First-principles data

According to r2SCAN and PBEsol+U, Sr2Cu2CoO2S2 in No. 139 has a high-frequency dielectric constant of 7.18, an ionic dielectric constant of 10.2, a refractive index (RI) of 2.68, a double refraction of 0.113, a reflectance in the transparent region below the gap of 0.208 and an electronic polarizability of 22.7 Å³ per formula unit. At the r²SCAN level, Sm(SO4)(OH) in No. 14 shows a high-frequency dielectric constant of 3.07, an ionic dielectric constant of 6.22, a refractive index (RI) of 1.75, a double refraction of 0.018, a reflectance in the transparent region below the gap of 0.075 and an electronic polarizability of 8.67 Å³ per formula unit. According to r²SCAN, RbBe2(BO3)F2 in No. 167 has a high-frequency dielectric constant of 2.16, an ionic dielectric constant of 2.68, a refractive index (RI) of 1.47, a double refraction of 0.071, a reflectance in the transparent region below the gap of 0.036 and an electronic polarizability of 7.50 Å³ per formula unit. Experiment gives RbBe2(BO3)F2 (R32) a size of the birefringence of 0.08 (single crystal, at 200 nm). According to PBEsol+U, CaRu2O6 in No. 162 has a high-frequency dielectric constant of 8.65, an ionic dielectric constant of 11.9, a refractive index (RI) of 2.94, a double refraction of 1.120, a reflectance in the transparent region below the gap of 0.243 and an electronic polarizability of 19.3 Å³ per formula unit. At the r2SCAN+rVV10 and PBEsol+U level, monoclinic MnSb2S4 shows a high-frequency dielectric constant of 10.4, a refractive index (RI) of 3.22, a double refraction of 0.590, a reflectance in the transparent region below the gap of 0.277, an electronic polarizability of 29.7 Å³ per formula unit and a highest polar longitudinal optical phonon frequency of 335 cm^-1. At the r²SCAN level, LaAgOSe in No. 129 shows a high-frequency dielectric constant of 6.72, an ionic dielectric constant of 15.1, a refractive index (RI) of 2.59, a double refraction of 0.071, a reflectance in the transparent region below the gap of 0.196 and an electronic polarizability of 12.6 Å³ per formula unit. At the HSE level, Na2Co(HPO3)2 in No. 19 shows a high-frequency dielectric constant of 2.56, a refractive index (RI) of 1.60, a double refraction of 0.032, a reflectance in the transparent region below the gap of 0.053 and an electronic polarizability of 12.1 Å³ per formula unit. At the r²SCAN level, barytocalcite BaCa(CO3)2 shows a high-frequency dielectric constant of 2.73, an ionic dielectric constant of 5.64, a refractive index (RI) of 1.65, a double refraction of 0.161, a reflectance in the transparent region below the gap of 0.061 and an electronic polarizability of 11.7 Å³ per formula unit. In experiments on BaCa(CO3)2 (P21/m), the refractive index is 1.525 (barytocalcite, at 589 nm, least principal value).